Computed values

formula & space group & case & functional & volume [Å³/atom] \\
\hline
ordered TiSnS2.5Te1.5 & #6 & (001) biaxial strain, ε = -1.2% & PBE+D3(BJ) & 23.4 \\